Computed values

At the r2SCAN level, NiPrGe<sub>3</sub> [Cmmm] (remark: metallic, and in good metals electrons carry most of the heat) shows an electronic thermal conductivity κ<sub>e</sub> at room temperature estimated using the Wiedemann-Franz law of 23 W/mK, a Pugh ratio (K/G) of 1.42, a speed of longitudinal sound waves of 5.17 km s⁻¹, a v<sub>t</sub> of 3.12 km s⁻¹, an average acoustic velocity of 3.45 km s⁻¹, a Debye temperature (Θ<sub>D</sub>) of 385 K and a minimum phonon thermal conductivity of 0.89 W/mK. At the r2SCAN level, AuIrLa<sub>2</sub> [R-3m] shows an optical dielectric constant (real part, 633 nm) of -7.9 and an optical dielectric constant (imaginary part, 633 nm) of 17.